Computed values

We ran rev-vdW-DF2//r2SCAN+rVV10 on bis(cyclopentadienyl)ruthenium adsorbed on a full inhibitor layer of acetylacetone (enol) (bound by Hacac + NH2* → C5H7O2* + NH3; 3.4 per nm²) on amorphous Si3N4 with 4.3 NH2 and 4.3 NH per 100 Å² of surface (1.16 nm² surface unit cell) (remark: not checked against measurements; one patch of a glass that a learned potential made; the slab has a lower form) and found that its molecular adsorption energy (negative if bound) is -0.55 eV.
We ran r2SCAN+SOC + Boltzmann transport with a constant relaxation time on YPtSi in Pnma (r2SCAN structure, axes b < a < c) (remark: the same calculation in r2SCAN missed its lab check on Hall coefficients for a constant mean free path; a component's sign depends on the scattering that is assumed; so anisotropic that a polycrystal's value can lie far from the mean) and found that its ordinary weak-field Hall coefficient at 295 K (negative if electron-like) (field along a) is 6.66 ×10⁻¹⁰ m³/C, its ordinary weak-field Hall coefficient at 295 K (negative if electron-like) (field along b) is -0.801 ×10⁻¹⁰ m³/C, its ordinary weak-field Hall coefficient at 295 K (negative if electron-like) (field along c) is 4.18 ×10⁻¹⁰ m³/C and its ordinary weak-field Hall coefficient at 295 K (negative if electron-like) (averaged over directions) is 3.35 ×10⁻¹⁰ m³/C.
We ran r2SCAN+rVV10 on the band of the bend of OH bonded to two Ga (the 6th highest in wavenumber of 6 such; 2 modes per cell) on hydroxylated β-Ga2O3(010), with 5.8 terminal OH and 5.8 bridging OH per nm² (1.4 nm² cell) (remark: noisy force constants) and found that its share of the named motion in the band is 62 %.
When a hydroxyl's O at interstitial H (charge +1) in InGaZnO4 (amorphous, low density, 4.75 g/cm³) is calculated with LAK with a full core hole on r2SCAN geometries (remark: such values missed their lab check; a learned potential made the glass; some sites include a lasting rearrangement of the glass), the onset of the O K-edge absorption (where the cross-section reaches 0.25 Mb, with 1 eV broadening, calibrated to ZnO's measured peak, mean over the 6 sites where it's bonded to 1 In and 2 Zn) is 533.33 eV, the centroid of the O K-edge absorption (over 528 to 548 eV, with 1 eV broadening, calibrated to ZnO's measured peak, mean over 16 sites) is 539.10 eV, the centroid of the O K-edge absorption (over 528 to 548 eV, with 1 eV broadening, calibrated to ZnO's measured peak, lowest of 16 sites) is 538.58 eV, the centroid of the O K-edge absorption (over 528 to 548 eV, with 1 eV broadening, calibrated to ZnO's measured peak, highest of 16 sites) is 539.59 eV, the scatter (1σ) of the centroid of the O K-edge absorption (over 16 sites) is 0.32 eV and the centroid of the O K-edge absorption (over 528 to 548 eV, with 1 eV broadening, calibrated to ZnO's measured peak, mean over the 3 sites where it's bonded to 2 In) is 538.98 eV.
When subsurface O migration toward the (100) surface of Pd (absorbed O (up to 2.15 Å deep) to adsorbed, each in its lowest-energy site, 1.6 atoms/nm²) is calculated with rev-vdW-DF2, the overall barrier (without zero-point energy) is 0.07 eV, the zero-point correction to the barrier is -0.02 eV and the rate prefactor (300 °C) is 7.5e+12 s⁻¹.
When the vacancy–fluorine complex (V_{O}–F_{O}) in monoclinic HfO2 (charge 0, spin 1/2, on the O site with 4 Hf at a mean 2.20 Å and the O site with 3 Hf at a mean 2.08 Å, about C1 symmetry, nucleus: Hf with 7 O at 2.04 to 2.26 Å, 5.75 Å from the atom with the most spin) is calculated with HSE, the net spin on the atom (in its Voronoi cell) is 0.008 electrons, the net s spin on the atom (in its PAW sphere) is 0.001 electrons and the net d spin on the atom (in its PAW sphere) is 0.007 electrons.
We ran PBE0-D3(BJ)//ωB97X-D3(BJ) on the gas-phase ion-pair formation e⁻ + Sn(SH)4 → Sn(SH)3⁺ + SH⁻ + e⁻ (remark: not checked against measurements) and found that its thermochemical threshold energy at 0 K is 7.85 eV.
When the gas-phase reaction AlMe2Cl → AlMe2 + Cl is calculated with a collision-limit estimate on ωB97M(2)//PBE0-D3(BJ) (remark: not checked against measurements), the log10 of an upper bound on the high-pressure rate constant in s⁻¹ (200 °C) is -40.2, the log10 of an upper bound on the high-pressure rate constant in s⁻¹ (300 °C) is -30.3 and the log10 of an upper bound on the high-pressure rate constant in s⁻¹ (400 °C) is -23.3.